Calculated properties

Q: What does r²SCAN give for orthorhombic Ga2Al5P5S3(010) surface [No. 26]?
A: The specific surface energy is 0.66 J/m^2.

Task: estimate the r2SCAN+rVV10 result for Hg4BeSe5 [I-4].
Answer: ΔH_f -0.35 eV/atom

Q: What does HSE give for Pt13As2S24 [C2/m]?
A: The calculated smallest direct gap is 1.52 eV.

Task: estimate the a thermal average over PBEsol's bands (fitted to HSE06's, with spin-orbit coupling) result for tetragonal MgBe3Te4 (magnesium beryllium telluride) [No. 121] (carriers: holes).
Answer: conductivity effective mass of holes from the HSE06 band structure 0.545 m0

Q: What does at 0 K, r2SCAN give for orthorhombic K2Ge2TaNbO10 [No. 33]?
A: The largest linear electro-optic coefficient at constant strain is 20.33 pm/V, the clamped n³r along the optimal direction is 137.9 pm/V and the maximum ratio of clamped n³r to the dielectric constant in the field direction is 5.18 pm/V.

Task: estimate the HSE result for trigonal Ba2LaAs2Cl [No. 164].
Answer: calculated smallest direct gap 1.33 eV, ρ_calc 4.86 g cm⁻³ and decomposition energy (negative if stable) 22 meV/atom

Task: estimate the r2SCAN's bands fitted to HSE06's (with spin-orbit coupling) result for Mg6As3P [P-3m1] (temperature: 900, bands: hse06, doping: 19).
Answer: band gap (+) or band overlap (−) of the band structure used, in HSE06 with SOC 1.59 eV

Q: What does Meep, on r2SCAN with the gap of HSE06 give for Ba2GaNbO6 [Fm-3m]?
A: The extinction ratio of the wire-grid polariser at a wavelength of 193 nm is 41.4 dB and the wire-grid transmission for the passed polarisation at 193 nm is 28 %.

Task: estimate the TASK result for hexagonal BaZnGeO4 [No. 173].
Answer: calculated smallest vertical gap minus fundamental gap at the TASK level 0.00 eV

Task: estimate the GGA-PBEsol result for Ti4SiC3 MAX phase.
Answer: shear modulus G 162 GPa and modulus of elasticity in tension 387 GPa

Task: estimate the r²SCAN result for orthorhombic SiC(001) surface [No. 61].
Answer: specific surface energy 3.23 J/m^2
Experiment gives SiC (phase not stated) a mean surface energy of 2.8 J/m² (ceramic).

Task: estimate the r2SCAN+rVV10 result for Pb7Bi4Te11Se2 [C2/m].
Answer: κ_L along a at 300 K (BTE, r2SCAN) 0.43 W/(m·K), lattice thermal conductivity along the b axis at 300 K (BTE, r2SCAN) 0.67 W/(m·K), κ_L along c at 300 K (r2SCAN-BTE) 0.30 W/(m·K), Λ at κ_cum/κ_L = 0.5 (r2SCAN phonon BTE, 300 K) 3.7 nm, lattice contribution to the thermal conductivity at 300 K (directional average, single isotope per element, r2SCAN + BTE) 0.47 W/(m·K) and r2SCAN BTE 4ph share of heat-carrying phonon scattering at T = 300 K 18.0 %